Computed values

Within rev-vdW-DF2, the dissociation of adsorbed Al(CH3)2Cl into adsorbed Al(CH3)2 and Cl on Al/Rh-terminated RhAl(110) with 11.9 preadsorbed F atoms per nm² (cell cross-section 1.01 nm^2) (remark: this method missed its lab check on clean surfaces' barriers; the layer has a lower arrangement that the search missed; the surface itself rearranges; may include a further rebuilding of the surface; any barrier to entering the layer is left out) is found to have a transition-state energy referenced to the vapor-phase reactant of -1.49 eV. An O atom (bonded to 1 In and 2 Ga at 1.88 to 2.21 Å) in a-InGaZnO (In:Ga:Zn = 2:1:1) (non-defective cell, melt-quench realization 8) was studied in r²SCAN with semicore states (remark: such values missed their lab check; a learned potential made the glass), where its oxygen-17 quadrupolar coupling C_Q equals 5.39 MHz. the reaction MoH2(EtCp)2* → MoH(EtCp)2* + H* on Mo(110) was studied in r²SCAN+rVV10//rev-vdW-DF2 (remark: the same calculation in rev-vdW-DF2 missed its lab check; an adsorbate's ring lies on the surface, and has nearly left its metal; it probably has a faster way to split), where its reaction barrier measured from the adsorbed reactant equals 0.18 eV. Within rev-vdW-DF2, the reaction SiBr3N(CH3)2* → SiBr2N(CH3)2* + Br* on Mo/Si-terminated tetragonal MoSi2(110) (remark: not checked against measurements; an adsorbate has partly split) is found to have a reaction energy relative to isolated adsorbed species, without coadsorbate interactions of -0.43 eV. Within r2SCAN, a Ga atom (with a share of the trapped electrons; neighbours O at 1.90, 1.92 and 1.93 Å; nearest metal Ga at 2.54 Å; 1.48 Å from the defect) at an O vacancy (charge 0; the missing O was bonded to 2 Ga and 1 Zn; nearest metals Ga at 1.5 Å, Ga at 1.7 Å, Zn at 2.0 Å, Zn at 3.5 Å and Ga at 3.6 Å) in amorphous In-Ga-Zn oxide (In:Ga:Zn = 1:1:2) (remark: not checked against measurements; a learned potential made the glass; with the core hole its sign may differ) is found to have an initial-state Ga 1s core-level binding energy shift relative to the Ga average in the defect-free film of 0.28 eV and an initial-state ΔBE(Ga 1s) vs. the same atom without the defect of 0.24 eV. Within r²SCAN+rVV10, the etch step (*N)2GeF2 + HCl(g) → (*N)GeClF2 + *NH (HCl breaking the Ge-N back bond; once the site has reacted with 1 HF; Ge in place of the reacting Si atom; the site also has a dative bond to *NH2) on β-Si3N4(0001) with NH2 and NH coverages of 6.0 and 6.0 nm⁻² (supercell cross-section 1.50 nm²) (remark: a proton is already shared or passed in the adsorbed state) is found to have a ΔE_ZPE of adsorption into the pre-reaction state of 0.16 eV. An F atom (in F5Mo; bonded to Mo, and to Hf of the surface) of reacted MoF6 (split into F5Mo (on Hf and O) and F (on Hf)) on fluorinated monoclinic HfO2(001), with 7.6 bridging F per nm² (coverage 0.95 per nm²) was studied in r²SCAN+rVV10 (remark: one of several forms of this termination; the surface is metastable, as it has a lower form; other products may be lower), where its r(F-Mo) equals 1.98 Å, its distance from adsorbate F to the bonded surface Hf atom equals 2.18 Å and its vertical position with respect to the top non-H surface atom prior to adsorption equals 0.9 Å. Within rev-vdW-DF2, SiH3SiHSiH3 adsorbed on Si-terminated HfSi(210) (axes b < c < a) is found to have a d_min(Si–Hf), adsorbate Si to surface Hf of 2.56 Å, a nearest-neighbor distance from adsorbate Si to surface Si of 2.51 Å, a d_min(H–Hf), adsorbate H to surface Hf of 2.01 Å, a largest Si-H bond length inside the adsorbate of 1.64 Å and a longest Si-Si bond length in the adsorbate of 2.65 Å. A Zn atom (neighbours O at 1.88, 1.89 and 1.92 Å; nearest metal Ga at 3.04 Å; 2.85 Å from the defect) at an O vacancy (charge +2; the missing O was bonded to 1 In and 3 Zn; nearest metals Zn at 2.0 Å, Zn at 2.5 Å, In at 2.5 Å, Zn at 2.9 Å and Zn at 3.2 Å) in amorphous InGaZnO4 of low density (4.75 g/cm³) was studied in r²SCAN ΔSCF (remark: not checked against measurements; a learned potential made the glass; without the cell's charged background, about 0.2 eV higher per unit of positive charge), where its Zn 2p core-level shift (CLS) from the mean Zn binding energy in the pristine film equals 0.75 eV. Within r2SCAN, S replacing Si at the N-terminated wurtzite AlN(000-1)/C54 TiSi2(001) coincidence interface (one solute atom per 0.79 nm², matched at 4:9 surface cells, rotated by 0.1°, AlN strained by 2.5% and 1.9%, with a the shortest axis and c the longest) (remark: not checked against measurements; an idealized interface, with no sites tried inside the AlN) is found to have an E_seg at the most stable segregation site, relative to a substitutional site in bulk TiSi2 (negative if bound) of -0.79 eV. Within r²SCAN+rVV10 on rev-vdW-DF2 geometries, an ordered monolayer of the phosphonic acid C18H39O3P (R-PO(OH)2 → RPO3H* + ½ H2, R = octadecyl) on adsorbate-free Al(111) surface (coverage 4.15 molecules nm⁻², 2 per surface cell) (remark: this kind of calculation missed its lab check; such changes were mostly too negative; a thicker slab binds a little more weakly) is found to have a work-function modification Δϕ due to the coating of -1.85 eV. Within r²SCAN+rVV10, a short-circuited Pd(110)/wurtzite Al0.67Sc0.33N(0001)/Pd(110) capacitor (single-domain ordered-alloy slab with 8 cation planes, minority cations forming zigzag chains, fcc palladium strained to fit the slab, atomically abrupt interfaces) (remark: not checked against measurements; the electrode is strained by up to 5.6%; an electrode reconstructed) is found to have a film-center-to-bulk ratio of out-of-plane polarization of 94 %. a shorted capacitor of wurtzite AlN (0001) between Al(111) electrodes (12 cation planes thick, fcc Al strained to fit the film, abrupt single-domain model) was studied in r²SCAN+rVV10 (remark: not checked against measurements), where its bulk ⟨Δz⟩ (mean out-of-plane polar cation–anion offset) equals 0.59 Å. Within r2SCAN, an O atom (bonded to 2 In and 1 Ga; 2.25 Å from the defect) at an O vacancy holding two H (charge +2; as one H on metal and a hydroxyl; the missing O was bonded to 2 In, 1 Ga and 1 Zn; nearest metals In at 2.2 Å, Zn at 2.2 Å, In at 2.3 Å, Ga at 2.3 Å and In at 3.4 Å) in a-InGaZnO (In:Ga:Zn = 5:1:3) (remark: not checked against measurements; a learned potential made the glass; without the cell's charged background, about 0.2 eV higher per unit of positive charge; with the core hole its sign may differ) is found to have an initial-state O 1s core-level binding energy shift relative to the O average in the defect-free film of 0.47 eV and an initial-state ΔBE(O 1s) vs. the same atom without the defect of 0.63 eV. Within rev-vdW-DF2, an ordered monolayer of the carboxylic acid C9H18O2 (R-COOH → RCOO* + H*, R = octyl, H* on a surface anion) on bare tetragonal SrTiO3(001), SrO-ended (3.3 molecules per nm², 1 per cell) (remark: not checked against measurements) is found to have a ΔE_rxn per molecule (vs uncoated surface + gas, negative if favourable) of -2.80 eV and a reaction energy per unit area relative to the uncoated surface and gas-phase molecules (negative = favorable) of -9.3 eV/nm². Within r²SCAN ΔSCF, an O atom (neighbours Zn at 1.93 Å (which has 3 O), Zn at 2.01 Å (4 O), In at 2.18 Å (6 O), In at 2.20 Å (5 O); 2.59 Å from the defect) at an O vacancy (charge +2; the missing O was bonded to 3 In and 1 Zn; nearest metals In at 2.2 Å, Zn at 2.2 Å, In at 2.5 Å, In at 2.5 Å and Zn at 3.2 Å) in amorphous indium zinc oxide with an atomic In:Zn ratio of 1:2 (remark: not checked against measurements; a learned potential made the glass; includes a lasting rearrangement of the glass; without the cell's charged background, about 0.2 eV higher per unit of positive charge) is found to have an O 1s core-level shift (CLS) from the mean O binding energy in the pristine film of 0.31 eV. the reaction Ru(CH3)Cp(CO)2* → Ru(cyclo[CCHCHCHCH])(CH3)(CO)2* + H* on Ru(0001) precovered with 1.9 (Cp) per nm² (cell cross-section 1.59 nm^2) was studied in harmonic transition-state theory on r²SCAN+rVV10//rev-vdW-DF2 (remark: the same calculation in rev-vdW-DF2 missed its lab check on clean surfaces' barriers; may be too fast, as any rise to the separated fragments isn't counted), where its log10(k_f/s⁻¹) at 200 °C equals 11.0, its log10(k_f/s⁻¹) at 300 °C equals 11.3, its log10(k_f/s⁻¹) at 400 °C equals 11.5 and its log10 of the reactive uptake coefficient at 300 °C, excluding site blocking by the layer equals 0.0. Within DD-r²SCAN, Ga on Ge's site next to a vacancy of Ge in diamond-cubic Ge (Fd-3m) (in its lowest form at each charge) (remark: the spin is unsure) is found to have a lowest principal value of the force dipole tensor at defect charge q = -1, Fermi level at the top of the valence band (positive when it dilates the crystal) of -7.9 eV, a second-largest principal value of the elastic dipole tensor P_ij at q = -1 with the Fermi level at the valence band edge (positive sign for expansion) of -4.3 eV and a largest eigenvalue of the defect force-dipole tensor at charge -1, with the Fermi level at the valence band edge (positive when the defect expands the lattice) of -4.3 eV. Within r²SCAN ΔSCF on r²SCAN+rVV10 geometries, a surface Zr atom (bonded to 6 O, and to Cl of the adsorbate; 1.3 Å below the adsorbate-free surface's top heavy atom; one of 4 alike) beside the adsorbed product of the step TiCl3* → TiCl2* + Cl* (earlier: TiCl4 dissociates at its bond to Cl) on bare monoclinic ZrO2(-111) (coverage 0.75 per nm²) (remark: its lab check passed, but had no case like this; its calibration, in a metal, may not carry over; the product may have lower forms; less sure for a transition metal in a compound) is found to have a Zr 3d5/2 BE (vs. E_vac of the adsorbate-free surface, one-point calibration to experiment) of 186.92 eV. Within ωB97X-D3(BJ), the gas-phase ligand exchange SiH2Cl2 + Si(CH3)3(N(CH3)2) → SiHCl2N(CH3)2 + SiH(CH3)3 is found to have a r(Si–H) of the reacting bond in the first reactant of 1.47 Å, a Si–H Mayer bond order in the first reactant (reacting bond) of 0.94, a Hirshfeld charge of Si in the first reactant of 0.35 e, a R_Si–N (reacting bond in reactant 2) of 1.74 Å, a Mayer bond order of the reacting Si-N bond in the second reactant of 1.07 and a Hirshfeld partial charge on the Si atom of the second reactant of 0.41 e. Within ωB97M-V//ωB97X-D3(BJ), gaseous Cr(CO)5(PF3) (name: pentacarbonyl(trifluorophosphine)chromium) (remark: not checked against measurements) is found to have an adiabatic electron affinity EA_ad of 0.47 eV and a vertical detachment energy of the anion of 3.15 eV. the homogeneous gas-phase protolytic reaction between TiBr4 and PH3 producing Ti(PH2)Br3 and HBr was studied in transition-state theory with Eckart tunneling on PW6B95-D3(BJ)//ωB97X-D3(BJ) (remark: the same calculation in ωB97M-V missed its lab check on rates), where its log10(k_∞/cm³ molecule⁻¹ s⁻¹) at 100 °C equals -33.0, its log10(k_∞/cm³ molecule⁻¹ s⁻¹) at 200 °C equals -28.6, its log10(k_∞/cm³ molecule⁻¹ s⁻¹) at 300 °C equals -25.8 and its log10(k_∞/cm³ molecule⁻¹ s⁻¹) at 400 °C equals -23.7. Within LC-ωPBE-D3(BJ)/SMD//B3LYP-D4, the cleavage of the Si–C bond in SiF3-CH2CH2SiH3 (model cluster for SiC or SiCO) by aqueous HF2⁻ (microsolvated by 3 extra waters, 1 mol/L etchant, associative route) (remark: this method missed its lab check) is found to have a ΔG_PC relative to isolated reactants (T = 25 °C) of -90.3 kJ mol⁻¹. Within r²SCAN ΔSCF on r²SCAN+rVV10 geometries, an F atom (bonded to C, and to Ti of the surface; one of 2 alike) of intact adsorbed CF2 on clean C54 TiSi2(001) surface (at a coverage of 0.64/nm²) (remark: its lab check passed, but had no case like this; the thin slab distorts; the surface is metastable, as it has a lower form; at best metastable, as a reacted form is lower) is found to have a F 1s binding energy (referenced to the Fermi level, calibrated to one measured line) of 686.16 eV.